Calculated properties

formula	case	functional	remark	length of the newly formed B–O bond in the product [Å]
(0001) surface of α-Al2O3, hydroxylated with 15.3 bridging OH per nm²	reaction O-H* + BEt3 → O-BEt2* + C2H6 (first ligand exchange), in-plane supercell area of 1.37 nm²	r2SCAN+rVV10	other bonds change too	1.36